1. (0001) Co<sub>3</sub>Ge<sub>2</sub> surface (R-3m, rhombohedral), slab: large: learned potential, on a structure that it relaxed and DFT didn't adsorption energy of F by a learned potential, on a structure that it relaxed and DFT didn't -0.42 eV